[DFT-PBE] monoclinic GaAl2P3 [#9], +2.4% biaxial strain in the (010) plane: a-axis length = 6.905 Å, unit-cell parameter b = 11.54 Å, cell length c = 6.906 Å, density ρ = 2.774 g cm⁻³, mean nearest-neighbour (NN) spacing = 2.397 Å, minimum first-shell coordination distance d_min of Ga = 2.403 Å
[DFT-r2SCAN] B20 RuGe [#198]: a-axis length = 4.857 Å, density ρ = 10.07 g cm⁻³, mean nearest-neighbour (NN) spacing = 2.451 Å, minimum first-shell coordination distance d_min of Ru = 2.451 Å, longest Ru–X distance (X = first-shell neighbor) = 2.475 Å; vs expt.: a = 4.846 Å (FeSi type, x-ray diffraction)
[DFT-PBEsol] rhombohedral GaAlAs2 [#160], -0.8% biaxial strain in the (0001) plane: a-axis length = 3.980 Å, cell length c = 39.43 Å, density ρ = 4.542 g cm⁻³, mean nearest-neighbour (NN) spacing = 2.443 Å, minimum first-shell coordination distance d_min of Al = 2.443 Å, longest Al–X distance (X = first-shell neighbor) = 2.461 Å
[DFT-PBE] cubic V3Fe2Si [#227]: a-axis length = 10.57 Å